Simulation summary

monoclinic Fe3Ni2 (C2/m); GGA-PBE; shortest distance between two atoms: 2.484 Å
CdZn4SSe4 (Imm2), (100) surface, 8.2 Å film; GGA-PBE; electron affinity: 4.00 eV
monoclinic In2ScAlN4 (Cm); r²SCAN; mean electronic relative permittivity: 6.067; long-wavelength refractive index (mean over directions): 2.463
monoclinic Ta3SbO10 (Pm), O-site N (site 1 of 10), 5% N; GGA-PBE; lattice constant a: 3.880 Å; lattice constant b: 3.874 Å; lattice constant c: 13.18 Å; mean distance from the doped site to its 2 nearest neighbours: 2.047 Å; change in volume per atom: 0.125 %
tetragonal CaSnPb2 (P4/mmm), Ca-site Sr, 25% Sr; DFT-LDA; density of states within about 0.4 eV of the Fermi level: 0.385 states/eV per atom
orthorhombic Mn2GaSi(100) surface (Pmn21), 3.8 Å film; GGA-PBE (remark: doubtful); density of states within about 0.2 eV of the Fermi level: 0.832 states/eV per atom; spin polarisation near the Fermi level: -28.72 %
GaAl5P4Sb2 (P1), S substituting for Sb (next to 4 Al), 1 in 4; r²SCAN; lattice constant a: 4.011 Å; lattice constant b: 6.553 Å; lattice constant c: 10.48 Å; mean distance from the doped site to its 4 nearest neighbours: 2.456 Å; change in volume per atom: -2.970 %
rhombohedral Cd5SSe2Te2 (R3m), Cd-site In (next to 1 Se and 3 Te), 6.67% In; WC (remark: doubtful); net spin moment of the cell: 0.013 μB; largest spin moment on one atom: 0.002 μB
trigonal Mg3CdZn2O6 (P3m1); DFT-LDA (remark: doubtful); mean electronic relative permittivity: 4.082; long-wavelength refractive index (mean over directions): 2.020
trigonal CdZn2O3 (P3m1), Cd-site Ga, 1 in 4; PBE+D3 (remark: doubtful: it includes the strain energy of another functional's geometry); substitution energy: -1.98 eV
orthorhombic ordered W0.5Mo1.5N(100) surface (Imm2), 6.3 Å film; r²SCAN+rVV10 (remark: doubtful: it includes the strain energy of another functional's geometry); surface energy: 2.54 J/m²
β-Ge3N4 (P63/m), N-site S (site 1 of 2), 1 in 16; LAK (remark: doubtful); net spin moment of the cell: 0.259 μB; largest spin moment on one atom: 0.019 μB
rhombohedral Co2PtCu4 (R3m), under -3.6% of biaxial strain in the (0001) plane; GGA-PBEsol; density of states within about 0.4 eV of the Fermi level: 0.760 states/eV per atom; spin polarisation near the Fermi level: -53.76 %; largest spin moment on one atom: 1.680 μB
NbMo5, (100) film, about 8 Å thick ({111} on the underlying cubic axes), with W for the outermost Mo; GGA-PBE; mean distance to the nearest neighbour: 2.582 Å; height between the outermost atoms: 6.737 Å; distance from a replaced site to the nearest atom of the rest of the film: 2.456 Å
Sn3S2Se4 (R3), sheet, 2 layers; PBE+D3(BJ); cleavage energy: 0.36 J/m²
tetragonal ordered Ge0.5Si0.5S2 (I-4); PBE+D3(BJ); theoretical band gap: 2.44 eV
Hf2ZrCN2 (I4/mmm), (001) surface, 6.9 Å film; GGA-PBEsol; work function: 2.45 eV
HfO2, (001) thin film, about 8 Å thick, with V for the outermost Hf; GGA-PBEsol; largest spin moment on one atom: 0.904 μB
trigonal Ga2AlAs2Sb(11-20) surface (P3m1), 6.3 Å film; PBE+D3(BJ) (remark: doubtful: it includes the strain energy of another functional's geometry); surface energy: 0.78 J/m²
rhombohedral NaCrSe2(11-20) surface (R-3m), 7.4 Å film; PBEsol0; electron affinity: 3.79 eV
NbNiAl2 (I-4m2); GGA-PBE; formation energy: -0.28 eV per atom
monoclinic HfGeZrTiO8 (P2); GGA-PBE (remark: doubtful); electron effective mass: 1.14 electron masses
trigonal Ga3AlIn2N6 (P31m); r²SCAN; hole mass (harmonic mean over directions): 0.434 m_e; shear modulus (Hill average): 90.91 GPa; Young's modulus (Hill average): 232.7 GPa; highest zone-centre vibration of the computed cell: 741.0 cm⁻¹; energy of mixing from GaAlN2 and GaInN2 in the P3m1 structure: -18.06 meV/atom; Poisson's ratio (Hill average): 0.280
tetragonal FePtNi6 (P4/mmm), Pt-site Ag, 1 in 4; GGA-PBE; lattice constant a: 3.612 Å; lattice constant c: 7.182 Å; mean distance from the doped site to its 12 nearest neighbours: 2.611 Å; change in volume per atom: 0.341 %
Bi3SbS6, neutral vacancy on the S sublattice (site 3 of 6) in a sheet, 30-atom cell; r²SCAN+D4; ionization energy: 5.34 eV
orthorhombic NbMo3S8 (Pmm2), neutral vacancy on the S sublattice (site 3 of 4), 24-atom cell; GFN1-xTB (tight binding); density of states within about 0.4 eV of the Fermi level: 0.241 states/eV per atom
TiNbAl4 (Amm2), (010) surface, 5.9 Å film; GGA-PBEsol; work function: 4.29 eV
monoclinic ordered Sc0.75Al0.25N(010) surface (C2/m), 4.6 Å film; GGA-PBEsol; electron affinity: 3.29 eV
Al5PAs3Sb (Cm); GGA-PBE; lattice constant a: 7.084 Å; lattice constant b: 4.090 Å; lattice constant c: 16.90 Å
cubic Cu (Fm-3m), neutral single vacancy, 27-atom cell, from the pure elements; r²SCAN (remark: doubtful: it includes the strain energy of another functional's geometry); formation energy: 1.17 eV; vs lab value: Cu (fcc, Fm-3m): vacancy formation energy 1.29 eV
NaFeAs (P4/nmm); DFT-LDA (remark: doubtful); density of states within about 0.4 eV of the Fermi level: 0.621 states/eV per atom
hexagonal CaCuP(11-20) surface (P63/mmc), 4.0 Å film; GGA-PBE; surface energy: 1.00 J/m²